Calculated properties

formula & space group & system & method & result \\
\hline
zinc-blende gallium(III) phosphide & - & gallium on the phosphorus site, q = -1, S = 1/2, approximate Cs symmetry & PBEsol on HSE06 geometries & net unpaired spin on all gallium atoms combined 0.60 electrons; net unpaired spin on all phosphorus atoms combined 0.40 electrons \\
wurtzite gallium(III) nitride & P6_3mc, no. 186 & lithium incorporated on the gallium sublattice paired with oxygen incorporated on the nitrogen sublattice, q = 0, S = 1/2, approximate Cs symmetry & DD-PBE0 on HSE06 geometries & net unpaired spin on all gallium atoms combined -0.02 electrons; net unpaired spin on all lithium atoms combined 0.02 electrons; net unpaired spin on all nitrogen atoms combined 0.99 electrons; net unpaired spin on all oxygen atoms combined 0.00 electrons \\